At the rVV10 level, TiTeHBr (R3m) shows a computed band gap of 0.96 eV.
According to HSE06, the Pt-In compound PtIn₂ (I4/mcm, #140) has a computed band gap of 0.00 eV.